FeCuIr4Se8 (space group F-43m), neutral Se monovacancy (V_Se) (next to 1 Cu and 3 Ir), 28-atom supercell / DFT-PBE (remark: not the ground state) / avg. 1NN radial relaxation around the defect (+ outward, − inward): 0.151 Å / maximum host-atom displacement: 0.525 Å
B12AsP (space group R3m), neutral B-on-P antisite (B_P), 56-atom supercell, referenced to the pure elements / r2SCAN+D3(BJ) (remark: doubtful: it includes the strain energy of another functional's geometry) / formation energy: 4.71 eV
NaMgBO3 (space group C2/c), Si dopant on a B site (Si_B), site fraction 1/6 / HSE06@PBE / calculated energy of the lowest unoccupied state relative to the highest occupied state: 2.285 eV / M_tot per cell: 1 μ_B / highest spin magnetic moment among all atomic sites: 0.238 μ_B
HfSnS3Se (space group Cm), sheet, 2 layers / DFT-PBE (remark: doubtful: the gap is so narrow that the bands may be crossed or inverted) / calculated lowest direct band-gap energy E_dir: 0.771 eV
ScGaO3 (space group R3c), neutral Li interstitial (Li_i), 40-atom supercell, referenced to the pure elements / DFT-PBE (remark: doubtful: it includes the strain energy of another functional's geometry) / formation energy: 1.42 eV
Ti3Cr2N5 (space group C2/m) / LAK (remark: doubtful: the k-mesh, or the interpolation on it, may be too coarse) / average DOS within approximately ±0.4 eV of the Fermi level: 0.330 states/eV per atom
chalcopyrite MgSiN2, (110) facet, d_slab = 4.9 Å / MACE-MPA-0+D3(BJ) (machine-learned potential) / γ_surf: 2.66 J/m^2
As2Se3 (space group P21/c), freestanding sheet, 3 layers thick / DFT (LDA) / calculated lowest direct band-gap energy E_dir: 1.031 eV; vs lab value: bulk As2Se3 (phase not stated): smallest direct gap 2.0 eV (single crystal, 300 K, optical absorption)